Simulation summary

* InGaZnO₄ (amorphous, quench rate = 270 K/ps), In atom (bonded to 6 O; 2.18 Å from the defect) at an O vacancy (charge +2; the missing O was bonded to 1 In and 2 Ga; nearest metals Ga at 2.1 Å, In at 2.2 Å, Ga at 2.4 Å, Zn at 3.0 Å and Ga at 3.0 Å): r2SCAN meta-GGA (remark: such values missed their lab check, which had only other elements; a learned potential made the glass; includes a lasting rearrangement of the glass) ¹¹⁵In NQCC (C_Q) 95 MHz, asymmetry parameter of the nuclear quadrupole interaction 0.14
* an isolated pair of neutral Cr and Ni atoms, lowest electronic state found: scalar-relativistic r2SCAN highest occupied molecular orbital energy at a separation of 1.2 Å -3.69 eV, highest occupied molecular orbital energy at a separation of 1.3 Å -3.36 eV, highest occupied molecular orbital energy at a separation of 1.4 Å -3.14 eV, highest occupied molecular orbital energy at a separation of 1.5 Å -3.20 eV, highest occupied molecular orbital energy at a separation of 1.6 Å -3.36 eV, highest occupied molecular orbital energy at a separation of 1.8 Å -3.61 eV